{"formula": "zinc blende boron monophosphide", "case": "Pd_B center", "xc": "G0W0@r2SCAN + r2SCAN relaxation energies", "remark": "less sure for a partly filled d or f shell; not converged with the cell's size; not checked against measurements", "(+/0) level relative to the valence band maximum [eV]": 0.75, "(0/-) level relative to the valence band maximum [eV]": 1.63}
{"formula": "interstitial H in the near-interface region of the Al₂O₃/In-terminated InP(001) system", "case": "6.1 Å into the InP from interface 2, the lower cation-terminated (001) face of InP against Al2O3, bonded to 1 P at charge +1, bonded to 1 In at charge -1", "xc": "DFT-HSE06", "remark": "one site in one model; this method missed its lab check", "isotropic In-115 hyperfine coupling constant of the atom with the largest spin density, charge state 0 [MHz]": 3833.4}
{"formula": "ZnF₂(110) + 1 ZnF₂ unit", "case": "ligand transfer F* + Sn(acac)2 → acac* + SnF(acac), which hands acac to the added Zn atom (originally bonded to 5 F), 1.65 nm² supercell", "xc": "rev-vdW-DF2//r2SCAN+rVV10", "remark": "r2SCAN+rVV10 missed its lab check on barriers; a higher saddle may lie on the way; a lower path may exist; the saddle covers only a later part of the step; the saddle covers only part of the step", "backward barrier from an intermediate [eV]": 0.45}
{"formula": "a-InGaZnO₄ model prepared by cooling at 3 K/ps", "case": "O atom (bonded to 2 In and 2 Zn at 2.02 to 2.12 Å), melt-quench model no. 6, without defects", "xc": "LAK on r2SCAN geometries", "remark": "such values missed their lab check; a learned potential made the glass", "C_Q(¹⁷O) [MHz]": 2.70}
{"formula": "TiN", "sg": "Fm-3m", "case": "ordered alloy with Si on 1 of 8 N sites, neutral Ti8N7Si cell of symmetry Fm-3m", "xc": "RPBE", "average lattice parameter a referred to the host unit cell [Å]": 4.393}
{"formula": "bare Ta(110) surface", "case": "Cl atom (bonded to 3 Ta of the surface) of the adsorbed product of the step WCl5 → WCl4* + Cl*, adsorbate coverage of 0.81 per nm²", "xc": "PBEsol ΔSCF on r2SCAN+rVV10 geometries", "remark": "not checked against measurements; the product may have lower forms", "Cl 2p3/2 BE shift (after adding the work function of the surface without adsorbates, reference: Cl attached to H in HCl vapor) [eV]": -2.66}
{"formula": "bare (112̄0) face of 4H-SiC", "case": "surface Si atom (bonded to 3 C, and to In of the adsorbate; level with the adsorbate-free surface's top heavy atom) beside reacted InMe3 (split into CH3In (on C and Si), CH3 (on Si) and CH3 (on C)), adsorbate coverage of 0.93 per nm²", "xc": "r2SCAN on r2SCAN+rVV10 geometries", "remark": "other products may be lower", "ground-state partial charge on Si from Bader analysis [e]": 2.09, "atoms-in-molecules (AIM) charge on Si with the core vacancy present and its charge counted [e]": 1.15}
{"formula": "3R-MoS2", "sg": "R3m", "case": "Br on S's site, on the 3a site with 3 Mo neighbours at a mean 2.40 Å", "xc": "DFT-HSE06", "remark": "a charge may not be stable; this method missed its lab check", "(0/-) level relative to the valence band maximum [eV]": 1.26, "(0/-) level's depth below the conduction band minimum [eV]": 0.04}
{"formula": "gaseous IrCp(SMe2)", "case": "name: (cyclopentadienyl)(dimethyl sulfide)iridium", "xc": "G0W0@ωB97X-D3(BJ)//ωB97X-D3(BJ)", "remark": "not checked against measurements; a ground state's spin is unsure", "vertical ionization energy from occupied level 7 (counted from the HOMO, degenerate levels as one) [eV]": 10.5, "vertical ionization energy from occupied level 8 (counted from the HOMO, degenerate levels as one) [eV]": 12.4, "vertical ionization energy from occupied level 9 (counted from the HOMO, degenerate levels as one) [eV]": 12.9, "vertical ionization energy from occupied level 10 (counted from the HOMO, degenerate levels as one) [eV]": 12.9, "vertical ionization energy from occupied level 11 (counted from the HOMO, degenerate levels as one) [eV]": 13.6, "vertical ionization energy from occupied level 12 (counted from the HOMO, degenerate levels as one) [eV]": 13.9}
{"formula": "O monovacancy near the interface of SnO(001) capped with amorphous Al₂O₃", "case": "2.7 Å into the amorphous Al2O3 from interface 1, total charge 0, reaction: the O vacancy + H2 → 2 H on its cations", "xc": "HSE06+D3(BJ)", "remark": "one path at one site in one model; the products have a lower arrangement; not checked against measurements", "activation energy of the reverse reaction [eV]": 1.55, "reaction energy ΔEr (EFS − EIS) [eV]": -1.06}
{"formula": "the gas-phase protolysis Al(CH3)2Cl + H2O2 → Al(CH3)(OOH)Cl + CH4", "xc": "ωB97M-V//ωB97X-D3(BJ)", "enthalpy change from reactants to products at 298 K [kJ/mol]": -149.5, "Gibbs free energy of reaction at 100 °C and 1 bar [kJ/mol]": -136.2, "Gibbs free energy of reaction at 200 °C and 1 bar [kJ/mol]": -132.9, "Gibbs free energy of reaction at 300 °C and 1 bar [kJ/mol]": -129.6, "Gibbs free energy of reaction at 400 °C and 1 bar [kJ/mol]": -126.2}
{"formula": "amorphous In-Ga-Zn-O (In:Ga:Zn = 3:2:1)", "case": "O atom (bonded to 1 In and 2 Ga; 3.71 Å from the defect) at interstitial H (charge -1; as H on metal; nearest metals Zn at 1.7 Å, In at 1.8 Å, In at 2.6 Å, In at 3.3 Å and Ga at 3.7 Å)", "xc": "LAK on r2SCAN geometries", "remark": "such values missed their lab check; a learned potential made the glass; usually not the lowest form at this charge", "C_Q(¹⁷O) [MHz]": 4.20}
{"formula": "Ir(111) slab with a p(2×2) array of O adatoms in threefold fcc positions (¼ monolayer)", "case": "C atom (in C4H12NSi; bonded to 3 H and Si; one of 2 alike) of reacted SiMe3(NMe2) (split into C4H12NSi (on Ir and O) and CH3 (on O)), adsorbate coverage of 0.98 per nm²", "xc": "r2SCAN ΔSCF on r2SCAN+rVV10 geometries", "remark": "not checked against measurements; other products may be lower; the hole is probably overscreened in this small cell", "core-level C 1s binding-energy shift (relative to C bonded to 3 H and Si in gaseous SiMe3(NMe2), after adding the adsorbate-free surface's work function) [eV]": 0.22}
{"formula": "gas-phase conversion of SiBr₃F to SiBr₂F₂ via protonolysis by HF with release of HBr", "xc": "ωB97X-D3(BJ)", "entropy of the singlet transition state relative to the separated reactants at 298 K and 1 bar [J/(mol K)]": -141.2, "ZPE correction to the singlet barrier height measured from the isolated reactants [kJ/mol]": 1.1}
{"formula": "h-boron nitride", "case": "Be_B-Si_B complex, at the measured lattice, charge +1, spin 1/2, about C1 symmetry, nucleus: Si with 4 N at 1.63 to 1.99 Å, part of the defect, 4.06 Å from the atom with the most spin", "xc": "DFT-HSE06", "net spin within the atom's Voronoi cell [electrons]": 0.000, "d-projected spin magnetization within the atom's PAW sphere [electrons]": 0.001}
{"formula": "substitutional N on an O site with added H near the amorphous SiO₂/amorphous InGaZnO₄ interface", "case": "d_int = 1.3 Å (in a-InGaZnO₄, from interface #1)", "xc": "HISS", "remark": "one site in one model; includes a wider rearrangement of the stack; an unsure charge correction; the passivant doesn't stay bonded at the defect; not checked against measurements", "ΔE of the passivation reaction with H₂ molecules as reference, EF = midgap of a-InGaZnO₄ (ΔE < 0 exothermic) [eV]": -2.30}